Simulation summary

Q: What does harmonic transition-state theory on optB88-vdW//rev-vdW-DF2 give for Ru(PF3)4* dissociation into Ru(PF3)3* and PF3* on Ru(0001) (remark: the same calculation in rev-vdW-DF2 missed its lab check on barriers; the saddle has no imaginary mode on a rigid slab)?
A: The lg(k_fwd/s⁻¹) at 200 °C is 11.7, the lg(k_fwd/s⁻¹) at 300 °C is 11.8, the lg(k_fwd/s⁻¹) at 400 °C is 11.8 and the log10 of the reverse reaction rate per site in s⁻¹ at unit coverages and 300 °C is -0.9.

Task: estimate the harmonic transition-state theory on r2SCAN+rVV10//rev-vdW-DF2 result for MoO(C2H5)Cl2* dissociation into MoOCl2* and C2H5* on Mo(110) (remark: the same calculation in rev-vdW-DF2 missed its lab check on barriers; the saddle is mainly another motion than the bond's breaking; further bonds break past the saddle).
Answer: lg(k_fwd/s⁻¹) at 200 °C 8.4, lg(k_fwd/s⁻¹) at 300 °C 9.0, lg(k_fwd/s⁻¹) at 400 °C 9.5 and log10 of the reverse reaction rate per site in s⁻¹ at unit coverages and 300 °C 7.0